{"formula": "Si0.5Ge0.5(100)-p(2×2) (clean, asymmetric-dimer model)", "case": "C atom (bonded to 3 H and Al; one of 2 alike) of intact adsorbed AlMe2Cl, coverage 0.82 per nm²", "xc": "PBEsol ΔSCF on r²SCAN+rVV10 geometries", "remark": "not checked against measurements; one random arrangement of the alloy; at best metastable, as a reacted form is lower", "core-level C 1s binding-energy shift (relative to C bonded to 3 H and Al in gaseous AlMe2Cl) [eV]": -1.63}
{"formula": "NiSi", "sg": "Pnma", "case": "free-standing 1.28 nm thick (100) film, 20 atomic layers, both faces Si-terminated and cut 0.87 Å above the next Ni layer, with 5.4 H atoms/nm² adsorbed in an ordered layer on the top face", "xc": "PBEsol on rescaled r²SCAN geometries", "remark": "not checked against measurements", "adsorption energy per H atom (against ½ H2, negative if bound, without zero-point energy) [eV]": -0.67}